Computed values

Within DFT-LDA, the Y-Ni-Al compound YNi₃Al₄ in Im-3m (remark: doubtful: the cell and its end members may not have kept one structure) is found to have a mixing energy relative to YAl and NiAl in the Pm-3m structure of 561.4 meV atom⁻¹.